Simulation summary

Within PET-OMAD-S (machine-learned potential), AlCd4 in Immm is found to have a volume per atom of 20 A^3/atom.

HfTi2Zn in P4/mmm was studied in HSE06, where its formation enthalpy equals -0.1 eV per atom.

Within PBEsol, La2MnO4 in I4/mmm (remark: not the ground state) is found to have a formation enthalpy of -2.8 eV per atom.

Within vdW-DF-C09, MgSnTi2 in P4/mmm is found to have a calculated E_gap of 0.0 eV.

Within r2SCAN+SOC, Ti2Ge in P-62m is found to have a formation enthalpy of -0.7 eV per atom.

Ca3Ir6Lu2Y in Cmmm was studied in PET-OMat-S (machine-learned potential), where its polycrystalline shear modulus in the Voigt-Reuss-Hill approximation equals 43.54 GPa, its isotropic Young's modulus in the Voigt–Reuss–Hill (VRH) scheme equals 114.2 GPa, its Hill-averaged Poisson ratio equals 0.311, its longitudinal wave velocity of the polycrystalline aggregate equals 3.628 km/s, its S-wave velocity of the polycrystalline material equals 1.899 km/s and its elastic Debye temperature θ_D equals 234.5 K.

Within HISS, FNaRaS in P4/nmm is found to have an elastic stiffness c13 of 29.47 GPa, an elastic stiffness c33 of 58.35 GPa, an elastic stiffness c44 of 23.72 GPa, a Hill-averaged Poisson ratio of 0.277, a longitudinal wave velocity of the polycrystalline aggregate of 3.670 km/s and a S-wave velocity of the polycrystalline material of 2.038 km/s.

Within SevenNet-l3i5 (machine-learned potential), ordered Ba0.5Sr0.5LaF5 in C2 is found to have a max. Γ phonon freq. (computed cell) of 405.7 cm^-1.

Within MACE-MPA-0 (machine-learned potential), antiperovskite CCo3Zn (remark: without LO-TO splitting) is found to have a highest-frequency Γ mode without LO–TO splitting of 549 cm^-1.

Within HSE06, CCaNZn in P4/nmm is found to have a calculated E_gap of 0.0 eV.

I8BrCl3 in P1 (-1.5% biaxial strain in the (100) plane) was studied in HSE06+D3(BJ), where its calculated E_gap equals 2.3 eV.

BaSb2O6 in P4/mmm (+2% biaxial strain in the (001) plane, other dimensions held) was studied in r²SCAN (remark: without LO-TO splitting), where its highest-frequency Γ mode without LO–TO splitting equals 870 cm^-1.

KPo2Y in P63/mmc was studied in SG4 (remark: doubtful: it includes the strain energy of another functional's geometry), where its formation enthalpy equals -1.1 eV per atom.

Within HSE06, La2Y2PSbBi2 in P2/m is found to have a density of electronic states g(E) within roughly 0.2 eV on either side of the Fermi level of 0.086 states/eV per atom.

Mg2Si2P3As in C2 was studied in PBEsol, where its S-wave velocity of the polycrystalline material equals 3.393 km/s and its elastic Debye temperature θ_D equals 407.6 K.

Within HSE06, C15 Co2Ta in Fd-3m (remark: doubtful) is found to have a lowest zone-center optical phonon frequency (negative if imaginary) of -120.9 cm^-1.